Q: What does r2SCAN with semicore states give for an O atom (bonded to 2 Ga and 1 Zn at 1.83 to 2.00 Å) in amorphous InGaZnO4 of low density (5.53 g/cm³) (defect-free, quenched sample 8) (remark: such values missed their lab check; a learned potential made the glass)?
A: The C_Q (e²qQ/h) of ¹⁷O is 5.36 MHz.